Formula, Symmetry, System, Functional, Remark, Result
bulk ScF3, Pm-3m, etch reaction ScF3(s) + 3 HCOOH(g) → Sc(HCOO)3(g) + 3 HF(g), rev-vdW-DF2//r2SCAN+rVV10, only r2SCAN+rVV10 has a lab check's verdict, overall reaction energy per removed atom 3.12 eV
non-crystalline In–Ga–Zn oxide with [In]:[Ga]:[Zn] = 2:2:1, -, "In atom (bonded to 5 O; 2.78 Å from the defect) at interstitial H (charge -1; as a hydroxyl; nearest metals Zn at 2.6 Å, In at 2.7 Å, In at 2.8 Å, In at 3.0 Å and Ga at 3.2 Å)", LAK on r2SCAN geometries, "such values missed their lab check, which had only other elements; a learned potential made the glass; metals trap two of the electrons, and in HSE06 such forms are almost never as stable as charge +1; includes a lasting rearrangement of the glass", ¹¹⁵In quadrupole coupling C_Q (eQV_zz/h) 158 MHz
alpha-Al2O3, R-3c, "Ga on Al's site, charge -1, spin 1/2, about C3 symmetry, nucleus: O with 3 Al at 1.80 to 1.91 Å and 1 Ga at 2.00 Å, 2.0 Å from the atom with the most spin, mean of 3 alike", r2SCAN on HSE06 geometries, this charge is never the stable one; in a test radical the isotropic part was over 25% off the all-electron value, "isotropic hyperfine interaction with the oxygen-17 nucleus -167 MHz; oxygen-17 anisotropic hyperfine constant b, defined by A∥ = a + 2b -16.2 MHz"
gaseous WS, -, name: tungsten monosulfide, binary-encounter-Bethe (BEB) theory on Hartree-Fock orbitals with an ωB97M-V threshold, not checked against measurements; its ionization threshold is unsure; Hartree-Fock's electronic state may differ from DFT's; a ground state's spin is unsure, electron-impact ionisation rate coefficient for Maxwellian electrons at kT = 2 eV 7.2e-16 m³/s; electron-impact ionisation rate coefficient for Maxwellian electrons at kT = 3 eV 4.2e-15 m³/s; electron-impact ionisation rate coefficient for Maxwellian electrons at kT = 5 eV 2.1e-14 m³/s; electron-impact ionisation rate coefficient for Maxwellian electrons at kT = 10 eV 8.4e-14 m³/s
vapor-phase elimination of atomic Br from C2F3Br to give C2F3, -, parent molecule: bromotrifluoroethylene, ωB97M-V//ωB97X-D3(BJ), not checked against measurements, bond dissociation energy at 0 K 3.48 eV
an isolated pair of neutral Ar and Sc atoms, -, "lowest electronic state found, relative to the separate atoms", scalar-relativistic Hartree-Fock, not checked against measurements, interaction energy at a separation of 0.5 Å 856.3 eV; interaction energy at a separation of 0.6 Å 522.4 eV; interaction energy at a separation of 0.7 Å 336.1 eV; interaction energy at a separation of 0.8 Å 212.1 eV; interaction energy at a separation of 0.9 Å 135.7 eV; interaction energy at a separation of 1 Å 92.44 eV
gas-phase DEA reaction PH2Br + e⁻ → PH2 + Br⁻, -, -, B2GP-PLYP-D3(BJ)//ωB97X-D3(BJ), not checked against measurements, minimum energy thermochemically required for the reaction at 0 K -0.59 eV
orthorhombic Pca2_1 Hf0.5Zr0.5O2 with Al and Si on 6.25% and 3.12% of the cation sites and compensating V_O on 1.56% of the O sites, -, "0 GPa, Zr15Hf14Al2SiO63 quasirandom supercell, single configuration, single domain, 1-axis on the long axis, 3-axis on the polarization vector as defined from cubic fluorite", PBEsol, "not checked against measurements; uncertain, as one strain is very soft", piezoelectric modulus d33 -3.3 pm/V; piezoelectric modulus d31 -4.9 pm/V; piezoelectric modulus d32 -2.1 pm/V; piezoelectric modulus d15 -22.1 pm/V; piezoelectric modulus d24 12.0 pm/V